Ba3Fe3NbSi2O14 [P321] was studied in HSE06, where its phonon MFP at 50% of cumulative κ_L at room temperature from the HSE06 Boltzmann transport equation equals 23.6 nm and its HSE06-BTE ratio of four-phonon to total scattering for heat-conducting modes at room temperature equals 9.3 %.
Within r2SCAN, the (100) surface of Sn4GeSi3 [P-43m] (remark: may be polar) is found to have a surface energy per unit area of 0.9 J/m2.